DFT results

a single N adatom on bare RuO2(110); transition-state theory on rev-vdW-DF2 (remark: the same calculation in r2SCAN+rVV10 missed its lab check on barriers; the search for paths was incomplete; the adatom is metastable, as it's lower once it enters or rearranges the surface; a saddle lies slightly off the traced path; the prefactor is assumed, and may be tenfold off); rate per path of hopping in the easiest direction (25 °C) 4.5e-09 s⁻¹; rate per path of hopping in the easiest direction (100 °C) 7.4e-05 s⁻¹; rate per path of hopping in the easiest direction (250 °C) 4.8 s⁻¹; rate per path of hopping in the easiest direction (400 °C) 2200 s⁻¹
orthorhombic (Pca2_1) Hf0.5Zr0.5O2(001) ferroelectric capacitor with O-terminated RuO2(100) electrodes at zero bias, 8 cation planes thick, ordered alloy, rutile RuO2 strained to fit the film, abrupt single-domain model, polarization counted from cubic fluorite, polarized from bottom to top, with one O moved from the film's outermost layer into the electrode at the top interface, one per 79 Å², neutral cell, planes counted from the interface that the polarization points away from; r2SCAN+rVV10 (remark: not checked against measurements; the film became distorted at an interface); defect-induced band shift relative to the Fermi level in cation plane 7 -0.24 eV; defect-induced band shift relative to the Fermi level in cation plane 8 -0.23 eV
amorphous HfO2 with 6.7 F per nm², O atom (bonded to 2 H, and to Hf of the surface; donating an H bond to F) of intact adsorbed H2O, coverage 0.84 per nm²; PBEsol ΔSCF on r2SCAN+rVV10 geometries (remark: its lab check passed, but had no case like this; one small patch, and a learned potential made the glass; the surface is metastable, as it has a lower form; a bond of the surface opens); core-level O 1s binding energy (from the vacuum level of the adsorbate-free surface, calibrated to one measured line) 539.97 eV; core-level O 1s binding-energy shift (relative to the substrate's own line) 4.19 eV
amorphous ternary oxide containing indium and zinc in a mole ratio of 1 to 2, Zn atom (bonded to 4 O at 1.95 to 2.03 Å) (the higher in coupling of 2 such), quenched sample no. 6, free of defects; HSE06 on r2SCAN geometries (remark: such values missed their lab check; a learned potential made the glass); quadrupole coupling C_Q of ⁶⁷Zn 15.9 MHz
an NbOI2-type monolayer of HfOF2, lowest form kept from a search in a 1×2 cell, on the polar form's lattice, space group Pmma; r2SCAN+rVV10 (remark: not checked against measurements; it has no polar well; only roughly relaxed, and may have returned to the polar or another known form); energy relative to the polar form -162.00 meV per 8-atom cell; magnitude of the electrostatic potential step across it 0.00 V; thickness between its outer atomic planes 3.57 Å
MoI4_ad on the Si termination of tetragonal MoSi2(112) already bearing Mo adatoms at an areal density of 19.4 nm⁻², slab area 1.24 × 10⁻¹⁴ cm² per cell; RPBE//rev-vdW-DF2 (remark: the same calculation in rev-vdW-DF2 missed its lab check on clean surfaces; the surface itself rearranges; the layer rearranges into a lower form than its reference; an adsorbed state may be short-lived; it may split as it lands); adsorption energy (negative if bound) -6.44 eV
entrance-channel complex of the gas-phase WH3F3 + AlH3 → WH4F2 + AlH2F exchange reaction, singlet spin state; PW6B95-D3(BJ)//ωB97X-D3(BJ) (remark: not checked against measurements); enthalpy at 298 K relative to the separated reactants -104.6 kJ/mol
vacuum-separated Hf0.5Zr0.5O2 (-111) slab containing 6 cation layers and constructed from the monoclinic structure (space group P21/c), Hf/Zr alternating plane by plane, clean surfaces, 1 substitutional Ca at Hf sites with 1 O vacancy in a 44 Å² lateral cell, dopants in the second cation layer from the surface; LDA on r2SCAN+rVV10 geometries (remark: the same calculation in r2SCAN+rVV10 missed its lab check; includes a move of the O vacancy to the surface); segregation energy from the film's middle (negative if favorable) -1.074 eV per Ca
near-interface V_O at Si(001)/SiO2, interface model 3, 0.9 Å into the Si from interface 1, total charge 0, reaction: among the atoms of Si-Si + NH3, a step that breaks N-H and forms Si-H; HSE06 hybrid DFT (remark: one path at one site in one model; a more direct path may be much lower; not checked against measurements); energy of the transition state relative to the neutral site alone and NH3 in the gas 0.35 eV
Ni(CH2CHCH2)2(ad) → Ni(CH2CHCH2)(CH2CHCH)(ad) + H(ad) on Ni/Si-terminated NiSi(111) precovered with CH2CHCH2 at 1.7 × 10¹⁴ cm⁻², slab area 1.16 × 10⁻¹⁴ cm² per cell; harmonic transition-state theory on r2SCAN+rVV10//rev-vdW-DF2 (remark: the same calculation in rev-vdW-DF2 missed its lab check on clean surfaces' barriers; the layer rearranges into a higher form than its reference, and a lower one may exist; may be too fast, as any rise to the separated fragments isn't counted); log10 of the forward rate constant in s⁻¹ (200 °C) 6.2; log10 of the forward rate constant in s⁻¹ (300 °C) 7.5; log10 of the forward rate constant in s⁻¹ (400 °C) 8.4; log10 of the reaction probability per collision from the gas (300 °C, if the layer doesn't block it) 0.0
β-Ga2O3 in C2/m, Be on Ga's site next to Zr on Ga's site, charge 0, on the Ga site with 4 O at 1.84 to 1.87 Å and the Ga site with 6 O at 1.94 to 2.08 Å, atom: Be with 4 O at 1.62 to 1.74 Å, part of the defect; HSE06 ΔSCF on r2SCAN geometries (remark: such values missed their lab check, which had only other elements); core-level Be 1s binding-energy shift (relative to Be on Ga's site at charge -1) 0.50 eV
low-cristobalite SiO2(101) (single-silanol coverage: 4.9 nm⁻²), band of the antisymmetric deformation of CH3 bonded to C (mixed with the scissor of CH2 bonded to C and N; 2 modes per cell) at the reacting site before the step O-Hf(NEtMe)(OH)2* + H2O → O-Hf(OH)3* + HNEtMe (earlier: Hf(NEtMe)4 binds at O-H and loses NEtMe as HNEtMe, then H2O replaces the grafted group's NEtMe with OH, releasing HNEtMe (twice)), computational cell 1.6 nm² in area; DFT (PBEsol) (remark: not checked against measurements); infrared intensity (per cell, field normal to the surface) 2.7 km/mol
bare MgO(100), one impact of a neutral 5 eV H atom, incident along the normal, on a line that passes 1.09 Å from O at the top and 1.11 Å from Mg at the top, slab at 0 K, depths below the host's highest atom, negative above it; r2SCAN molecular dynamics (remark: one trajectory, not a mean); depth of the projectile (at 11.9 fs) -0.08 Å; depth of the projectile (at 15.4 fs) 0.20 Å; depth of the projectile (at 55.2 fs) 1.62 Å; depth of the projectile (at 106.2 fs) 1.16 Å; depth of the projectile (at 156.6 fs) 1.13 Å; depth of the projectile (at 217.4 fs) 1.24 Å
amorphous ternary oxide containing gallium and zinc in a mole ratio of 5 to 1, Ga atom (bonded to 4 O; 3.51 Å from the defect) at an O vacancy holding one H (charge -1; as H on metal; the missing O was bonded to 2 Ga and 2 Zn; nearest metals Zn at 1.6 Å, Ga at 1.8 Å, Ga at 2.1 Å, Zn at 2.2 Å and Ga at 3.2 Å); LAK on r2SCAN geometries (remark: such values missed their lab check; a learned potential made the glass; metals trap two of the electrons); quadrupole coupling C_Q of ⁷¹Ga 15.6 MHz
amorphous InGaZnO4, O atom (bonded to 2 In and 2 Zn; 3.04 Å from the defect) at an O vacancy holding one H (charge -1; as H on metal; the missing O was bonded to 2 In and 2 Zn; nearest metals Zn at 1.8 Å, Zn at 2.0 Å, In at 2.1 Å, In at 2.6 Å and Zn at 3.8 Å); r2SCAN meta-GGA (remark: not checked against measurements; a learned potential made the glass; it may ionize in a larger cell; metals trap two of the electrons, and in HSE06 such forms are almost never as stable as charge +1; without the cell's charged background, about 0.2 eV higher per unit of positive charge; with the core hole its sign may differ); initial-state O 1s binding-energy shift (relative to its element's mean in the defect-free film) -0.16 eV; initial-state O 1s binding-energy shift (relative to the same atom without the defect) 0.22 eV
orthorhombic (Pca2_1) Hf0.5Zr0.5O2(001) ferroelectric capacitor with N-terminated TiN(111) electrodes at zero bias, 8 cation planes thick, ordered alloy, rock-salt TiN strained to fit the film, abrupt single-domain model, polarization counted from cubic fluorite, with 1/2 O added and 1/2 H added for each outermost cation at its top interface, polarized away from the top interface, at the interface that the polarization points away from; r2SCAN+rVV10 (remark: not checked against measurements; an electrode reconstructed; the film reconstructed here); areal density of contacts from the film's H to the electrode's Ti 1.3 per nm²; shortest length of contacts from the film's H to the electrode's Ti 2.21 Å; mean length of contacts from the film's H to the electrode's Ti 2.21 Å; areal density of contacts from the film's Hf to the electrode's Ti 7.6 per nm²; shortest length of contacts from the film's Hf to the electrode's Ti 3.13 Å; mean length of contacts from the film's Hf to the electrode's Ti 3.29 Å
bare Mo(110), band of the C-C stretch of CH2 bonded to C and Ru (mixed with the C-C stretch of CH3 bonded to C; one mode per cell) at the reacting site after the step Ru(dmbd)(CO)3 → Ru(dmbd)(CO)2* + CO* (dmbd = 2,3-dimethylbutadiene), 1.1 nm² cell; DFT (PBEsol) (remark: not checked against measurements; the product may have lower forms); infrared intensity (per cell, field normal to the surface) 0.0 km/mol
additional F atom in a-W64B20N16, single cell, lowest-energy site, W neighbors at 2.12, 2.25 and 2.39 Å, no ZPE; PBEsol on rescaled r2SCAN geometries (remark: not checked against measurements; a site's energy may be too low, if the glass itself settled; a most stable site has a host atom moved to another place, and a lower one may have been missed; a learned potential made the glass); solution energy at the most stable site (per atom, from F2 gas) -3.17 eV
hydroxylated wurtzite ZnO(0001), with 5.6 bridging OH per nm², surface Zn atom (bonded to 3 O, and to N of the adsorbate; 1.1 Å below the adsorbate-free surface's top heavy atom; one of 2 alike) beside intact adsorbed Hf(NMe2)4, coverage 0.92 per nm²; r2SCAN+rVV10 (remark: the slab has an unscreened polarization field; a bond of the surface opens); shortest bond length Zn-O 1.99 Å; longest bond length Zn-O 2.03 Å; bond length Zn-N (to the adsorbate) 2.07 Å
amorphous ternary oxide containing indium and gallium in a mole ratio of 1 to 1, O atom (neighbours In at 2.04 Å (which has 5 O), In at 2.10 Å (6 O), In at 2.11 Å (6 O)), quenched sample no. 5, free of defects; r2SCAN ΔSCF (remark: not checked against measurements; a learned potential made the glass); core-level O 1s binding-energy shift (relative to its element's mean in the defect-free film) -1.23 eV
the reaction SiH2I2* → SiH2I* + I* on Si-terminated NiSi2(111) precovered with 5.2 CH2CHCH2 per nm², 1.15 nm² cell; rev-vdW-DF2 (remark: this method missed its lab check on clean surfaces' barriers; the surface itself rearranges; the layer has a lower arrangement that the search missed; the barrier may be too high, as the path starts above the reactants' lowest state; the layer rearranges into a higher form than its reference, and a lower one may exist; the search may have missed a lower arrangement of the layer; only an estimate, as no saddle converged); activation barrier from the adsorbed reactant 1.76 eV; reverse activation barrier from the separately adsorbed products 2.03 eV
CH3CHNCH3 adsorbed on Al/Cu-terminated θ-CuAl2(101); detailed balance with unit sticking on r2SCAN+rVV10//rev-vdW-DF2 (remark: the same calculation in rev-vdW-DF2 missed its lab check on binding energies); log10 of the desorption rate constant in s⁻¹ (200 °C) 3.0; log10 of the desorption rate constant in s⁻¹ (300 °C) 5.6; log10 of the desorption rate constant in s⁻¹ (400 °C) 7.5
interstitial O atom in the vicinity of the a-Al2O3/a-InGa3Zn2O8 interface, 0.2 Å from interface 1 in a-InGa3Zn2O8, bonded to 1 O for q = +2 and to 2 Ga + 2 Zn for q = -2, E_F at the VBM of a-InGa3Zn2O8, relative to O2 molecules; HSE06 hybrid DFT (remark: one site in one model; its depth differs with its charge; not checked against measurements); formation energy (charge -1) 3.13 eV; formation energy (charge -2) 4.84 eV
cubic Y2O3, Sn(Y), charge 0, spin 1/2, on the Y site with 6 O at a mean 2.28 Å, about S6 symmetry, nucleus: Sn with 6 O at 2.27 to 2.28 Å, part of the defect and with the most spin; HSE06 hybrid DFT (remark: this charge is never the stable one); net spin on the atom (in its Voronoi cell) 0.347 electrons; net s spin on the atom (in its PAW sphere) 0.487 electrons; net p spin on the atom (in its PAW sphere) -0.005 electrons